DFT results

tetragonal Ag2CuPS4(112) (space group I-4), outermost layer S, subsurface Ag2CuP, from the bulk band edges | HSE | ionization energy: 6.62 eV
orthorhombic MgTe2O5(110) (space group Pbcn), outermost layer O, subsurface Mg, from the bulk band edges | r²SCAN | ionization energy: 6.10 eV
monoclinic CsTa(PO4)2(101) (space group C2/m), outermost layer O, subsurface O and 2 O, from the bulk band edges | HSE | ionization energy: 8.81 eV
wolframite-type InVO4 (space group P2/c), (11-1) surface, ending in 2 O over O, from the bulk band edges | HSE | ionization energy: 8.21 eV
monoclinic Na3In2(PO4)3(010) (space group C2/c), outermost layer a half-occupied layer of Na2O4, subsurface Na, from the bulk band edges | r²SCAN | ionization energy: 7.15 eV
triclinic CsBi2Br7(001) (space group P-1), outermost layer Br, subsurface Br and Bi, from the bulk band edges | r2SCAN+rVV10 | ionization energy: 6.87 eV
orthorhombic CaZnO2(110) (space group Pna2_1), outermost layer O, subsurface Zn, O and Ca, from the bulk band edges | r²SCAN | ionization energy: 5.02 eV
CaFe3O5 (space group Cmcm), (130) surface, ending in CaO over 2 O, from the bulk band edges | HSE | ionization energy: 4.06 eV
orthorhombic CuInS2 (copper indium sulfide) (space group Pna2_1), (010) face, outermost layer S, subsurface CuIn, from the bulk band edges | r²SCAN | ionization energy: 5.07 eV; vs measured: CuInS2 (I-42d): ionisation energy = 5.05 eV
Pb9O4Br10 (space group P4/n), (100) surface, ending in Br over Br and Pb, from the bulk band edges | HSE | ionization energy: 6.70 eV
monoclinic MnSb2S4(10-2), outermost layer Sb, subsurface S, S, S and S, from the bulk band edges | HSE | ionization energy: 5.00 eV
tetragonal ordered Hf0.5Zr0.5O2(211) (space group P4/nbm), outermost layer O (out of HfZrO2), subsurface a half-occupied layer of O, a half-occupied layer of O, HfZrO (out of HfZrO2) and HfZrO2, from the bulk band edges | HSE | ionization energy: 9.08 eV